Calculated properties

At the r²SCAN level, CsRb2K2ReO6 [C2/m] shows an average partial charge on cesium by Bader partitioning of 0.83 e, an average partial charge on rubidium by Bader partitioning of 0.83 e, an average partial charge on potassium by Bader partitioning of 0.84 e, an average partial charge on rhenium by Bader partitioning of 3.07 e and an average partial charge on oxygen by Bader partitioning of -1.21 e. At the r²SCAN+rVV10 level, the 121Sb Mössbauer spectrum of Ba3SbO [Cmcm] shows an isomer shift at Sb nuclei (InSb standard) of 1.19 mm/s, a quadrupole coupling eQV_zz at the Sb site of 0.96 mm/s, an electric field gradient Vzz at Sb of -2.19 ×10²¹ V/m² and a Sb-site field-gradient asymmetry parameter of 0.63. At the r²SCAN+U+rVV10 level, RbTl2MnCl5 [I4/mcm] shows an E(VB) − E(VB−1) in the spin channel of the valence-band maximum of 0.00 eV. According to r²SCAN+rVV10, Tl2PbIn2Br6 [C2/m] has a shortest Pb–Br bond length of 3.01 angstrom, a shortest In–Br bond length of 3.16 angstrom and a shortest Tl–Br bond length of 3.23 angstrom. At the r²SCAN+rVV10 level, EuLu2Te4 [P2/m] shows a shortest Lu–Te bond length of 2.97 angstrom and a shortest Eu–Te bond length of 3.18 angstrom. At the r²SCAN+rVV10 level, C6H9O9P3 [P-1] shows a me* (12° from [1−1−1]) of 1.7 m_e, a me* (12° from [111]) of 2.5 m_e and a me* (6° from [01−1]) of 44 m_e. At the r²SCAN level, Ba4GaO [Pmn21] shows a Drude plasma energy ħΩ_p of 1.56 eV, an RMS Fermi velocity of 2.56 ×10⁵ m/s, a product of resistivity and mean free path of 58.4 ×10⁻¹⁶ Ω m², a minimum plasma frequency of 1.27 eV, a Drude plasma energy (maximum over directions) of 1.71 eV and a best-axis ρλ of 47.0 ×10⁻¹⁶ Ω m². According to r²SCAN, ScZr2Al [Cmcm] has a 400–700 nm absorption cross section per volume of a sphere in water in the small-particle limit of 14 μm²/μm³ and a 700–1350 nm absorption cross section per volume of a sphere in water in the small-particle limit of 4.9 μm²/μm³. According to HSE06, C5H4Br13Cu5N [P-1] has a theoretical lowest direct bandgap of 1.90 eV. According to r²SCAN, CaSnB [P-6m2] has an avg. Bader vol. (Ca) of 14.5 Å³, an avg. Bader vol. (B) of 18.5 Å³ and an avg. Bader vol. (Sn) of 27.4 Å³. At the r²SCAN level, Ca2PtCu2 [Immm] shows a theoretical band gap in the presence of spin-orbit coupling of 0.00 eV. According to r²SCAN+rVV10, Ba5PdSe4 [I4/mmm] has a bulk/shear modulus ratio of 1.76, a longitudinal sound velocity vL of 3.63 km/s, a shear sound velocity of 2.06 km/s, an average acoustic velocity of 2.29 km/s, a TD of 208 K and a κph,min of 0.40 W/(m K). According to r²SCAN + spin-orbit coupling, SrSc2S4 [Cmcm] has an energy separation of the spin-split valence bands of 0.00 meV, a valence-band spin-splitting strength αv of 0.00 eV Å, a spin splitting ΔCB of 0.00 meV and a spin-splitting strength α in the conduction band of 0.00 eV Å. According to r²SCAN+U+rVV10, NaVI4 [P-1] has a magnetization of 0.11 T. At the r²SCAN level, Ba2ZnGe [P21/m] shows a real part of the relative permittivity at 633 nm of 3.6 and an absorptive part ε2 of the complex permittivity for 633 nm light of 13. According to r²SCAN, Ti2Sn [Pnma] has a Ti 3d orbital occupancy per atom of 3.0, a barycentre of the filled part of the Ti 3d band referenced to the Fermi energy of -1.34 eV, a Sn 5s orbital occupancy per atom of 1.4, a barycentre of the filled part of the Sn 5s band referenced to the Fermi energy of -8.11 eV, a Sn 5p orbital occupancy per atom of 3.2 and a barycentre of the filled part of the Sn 5p band referenced to the Fermi energy of -3.04 eV.